{"formula": "non-crystalline InGaZnO₄", "case": "In atom (bonded to 6 O; 3.41 Å from the defect) at an O vacancy holding one H (charge +1; as H on metal; the missing O was bonded to 1 In and 3 Ga; nearest metals Ga at 2.0 Å, Ga at 2.3 Å, Ga at 2.4 Å, In at 2.5 Å and Ga at 3.7 Å)", "xc": "r2SCAN meta-GGA", "remark": "such values missed their lab check, which had only other elements; a learned potential made the glass; the sign means little, as η is near 1", "¹¹⁵In nuclear quadrupole coupling constant (C_Q) [MHz]": 175, "quadrupole asymmetry parameter η": 0.93}